PBEsol predicts that Pb1 Sn2 Ti3 Zr3 in P6̄2m has a N(E) within ~0.4 eV of E_F of 0.762 states/eV per atom.
r2SCAN+SOC predicts that the neutral N interstitial in Si6 Ti3 V2 Zr1 in Pm (24-atom cell, from the pure elements) (remark: doubtful: it includes the strain energy of another functional's geometry) has a defect formation energy of -0.94 eV.
HSE06 predicts that C1 Cl2 Eu2 N2(100) in C2/m (14.2 Å film) (remark: doubtful: it includes the strain energy of another functional's geometry) has a surface energy σ of 0.74 J m⁻².
r2SCAN gives a neutral Ni-on-Co antisite (next to 8 Co, 2 Cu and 2 Ni) in Co4NiCu in R3 (24-atom cell) a N(E) within ~0.4 eV of E_F of 0.828 states/eV per atom, a spin polarisation of the electronic states near the Fermi level of -69.67 %, a net spin magnetization integrated over the cell of 31.37 Bohr magnetons and a highest spin moment of any atom of 1.960 Bohr magnetons.
optPBE-vdW predicts that Pt1 Pu2(010) in Pnma (8.2 Å film) (remark: doubtful: it includes the strain energy of another functional's geometry) has a surface energy σ of 1.09 J m⁻².
optB88-vdW predicts that Hf replacing Sc in In1 Ru1 Sc1 Zr1 in P4mm (1 in 8) has a theoretical occupied-unoccupied gap of 0.000 eV.
optB88-vdW gives Y replacing La in Al4 Ge2 La2 Ni1 in I4/mmm (1 in 8) a N(E) within ~0.4 eV of E_F of 0.444 states/eV per atom.
HSE06 predicts that Hf substituting for Sc in MgSc2Ir in Fm-3m (1 in 16) (remark: doubtful: it includes the strain energy of another functional's geometry) has an energy of substitution of 0.08 eV.